Calculated properties

compound; case; method; Wiberg index of the scissile Al–As bond to the leaving group; net atomic charge of the aluminum centre from intrinsic atomic orbitals [e]; charge of the departing As atom in the intrinsic atomic orbital basis [e]
the first transition state in the aqueous cleavage of the Al-As bond of AlCl2(H2O)-AsH2 (a cluster model of AlAs) by OH⁻; "3 further explicit waters, etchant at 1 mol/L, hydrolysis; at this point: Al-As breaks"; ωB97M-V/SMD//B3LYP-D4; 0.24; 1.15; -0.66